Crystal, Space group, Theory, net spin moment [μB/atom]
YSnI (yttrium tin iodide), "Pmmn, no. 59", r2SCAN+rVV10, 0.00
Ba-Y-Ga compound BaYGa4, "P6/mmm, no. 191", PBE, 0.00
Rh8Sn13Te12, R-3, r2SCAN+rVV10, 0.00
MgIrPtSi2, P4/nmm, PBEsol, 0.00
Re-Mn-Os compound ReMn3Os2, "P4/mmm, no. 123", r²SCAN, 1.36
InZrS2 (indium zirconium sulfide), "R-3m, no. 166", r²SCAN, 0.00
Pt6Sb2P, I4/mmm, PBE, 0.00
V2Si2O9, "Cm, no. 8", r²SCAN, 0.00
SrAl2O(BO3)2, "R-3c, no. 167", r²SCAN, 0.00
Rh-Pb compound Rh2Pb3, "P-3m1, no. 164", r2SCAN+rVV10, 0.00
Be-Zn compound Be2Zn, "Fd-3m, no. 227", PBE, 0.00
CsKMg2F6 (cesium potassium magnesium fluoride), "Fm-3m, no. 225", r²SCAN, 0.00